Calculations on P substituting for S in Sc5Sb3S (P-31m) (1 in 6) with HISS yield an average DOS within approximately ±0.4 eV of the Fermi level of 0.508 states/eV per atom.
Calculations on Pt2NiCu9 (P-3m1) with EAM (force field) yield a C44 of 50.52 GPa, a ν_VRH of 0.334, an isotropic aggregate V_P of 4.380 km s⁻¹, a v_t (polycrystal) of 2.186 km s⁻¹ and a Θ_D (elastic) of 322.2 K.
Calculations on a sheet of TaSn3S6Se2 (Pm) (1 layer) with r²SCAN+D3(BJ) yield a cleavage energy of 0.30 J/m^2.
Calculations on a neutral silver-site vacancy (V_Ag) in AgSn4 (#12) (30-atom supercell, Sn-rich conditions) with r²SCAN yield a ΔE_f of 0.93 eV.
With optB88-vdW, we obtain for the (010) face of CsRbTlSb (#44) (t_film = 9.3 Å) (remark: doubtful: it includes the strain energy of another functional's geometry) a surface formation energy of 0.32 J/m^2.
Calculations on the (110) face of Rh2ZnB (#63) (t_film = 13.9 Å) with GGA-PBEsol yield an E_vac − E_F of 4.36 eV.
With MACE-MPA-0 (machine-learned potential), we obtain for MgCdCoAs2O8 (P1) a cell volume per atom of 13.5 Å^3/atom.
Calculations on Cs3TaS2Se2 (Fmm2) with GGA-PBEsol yield an incompressibility of 16 GPa.
With GGA-PBEsol, we obtain for the (110) surface of Fe7Co (Fmmm) (5.9 Å film) (remark: doubtful) a magnetic moment of 1.11 μB/atom.
With SCAN, we obtain for TiCoSi (#189) (remark: doubtful: the average over energy may be far from the value at the Fermi level itself, and can even change the other way) an average DOS within approximately ±0.4 eV of the Fermi level of 0.621 states/eV per atom.
Calculations on the (100) face of Pt4Cu3 (#139) (t_film = 4.1 Å) with HISS (remark: doubtful: it includes the strain energy of another functional's geometry) yield a surface formation energy of 1.94 J/m^2.
Calculations on Hf5Ru6Sn (#71) with r²SCAN yield a cell volume per atom of 16.8 Å^3/atom.
With OFR2, we obtain for a substitutional arsenic impurity at the germanium site (As_Ge) (site 4 of 8) in Sn3Ge8Si (#156) (1 out of 24) (remark: doubtful: it includes the strain energy of another functional's geometry) a substitution energy E_sub of 0.10 eV.
Calculations on Ti6FeCo3Zn2 (#107) with PET-OMat-S (machine-learned potential) yield a cell volume per atom of 13.9 Å^3/atom.
With HSE12, we obtain for a substitutional sulfur impurity at the oxygen site (S_O) in MgH4O2At2 (#12) (1 out of 8) a calculated max. energy gap near E_F of 3.830 eV and a calculated energy gap between occupied and unoccupied states of 3.830 eV.
Calculations on Ge5Si (P21) with PET-OMAD-S (machine-learned potential) yield a lowest Γ-point phonon frequency excluding acoustic modes (imaginary reported as negative) of 34.96 cm-1.
With r²SCAN-L, we obtain for HfNbV2C4 (#160) an average DOS within approximately ±0.4 eV of the Fermi level of 0.420 states/eV per atom.
With vdW-DF3-opt2, we obtain for IrCu3 (R-3m) an average DOS within approximately ±0.2 eV of the Fermi level of 0.580 states/eV per atom.
With PET-OMat-S (machine-learned potential), we obtain for Pt3Ag2 (R-3m) (remark: without LO-TO splitting) a highest phonon wavenumber at q = 0 (without LO–TO splitting) of 172 cm-1.
With LDA, we obtain for the (0001) face of V4Mo (#166) (t_film = 13.0 Å) an average DOS within approximately ±0.2 eV of the Fermi level of 1.534 states/eV per atom.
Calculations on BaAgSeF (#129) with HSE yield a formation energy of -2.21 eV atom⁻¹.
Calculations on a neutral Mo vacancy in TaW2Mo (P4mm) (32-atom cell, from the pure elements) with HSE (remark: doubtful: it includes the strain energy of another functional's geometry) yield a ΔE_f of 4.47 eV.
With GGA-PBEsol, we obtain for a neutral In-on-Y antisite in YSc2InN4 (P2/m) (32-atom cell) a calculated max. energy gap near E_F of 0.871 eV and a calculated energy gap between occupied and unoccupied states of 0.871 eV.
Calculations on a substitutional barium impurity at the lanthanum site (Ba_La) in La2Ir2Cu (#12) (1 out of 12) with r²SCAN yield an average DOS within approximately ±0.4 eV of the Fermi level of 0.539 states/eV per atom.